DFT results

1. Sn3Ge6Se2S4Te3 (Cm): PET-OMAD-S (machine-learned potential) G_VRH 21.10 GPa, isotropic Young's modulus in the Voigt–Reuss–Hill (VRH) scheme 53.72 GPa, maximum zone-centre vibrational frequency of the computational cell 223.5 1/cm, E_mix (ref. SnGe2Se2Te and SnGe2S2Te, both P3m1) 1.752 meV per atom, VRH Poisson's ratio 0.273, longitudinal acoustic velocity (polycrystalline average) 3.446 km/s
2. Al12Ag3Au (Im-3m): MACE-MPA-0 (machine-learned potential) G_VRH 8.67 GPa, isotropic Young's modulus in the Voigt–Reuss–Hill (VRH) scheme 25.13 GPa, maximum zone-centre vibrational frequency of the computational cell 272.7 1/cm, VRH Poisson's ratio 0.449, longitudinal acoustic velocity (polycrystalline average) 4.190 km/s, aggregate shear-wave velocity VS 1.281 km/s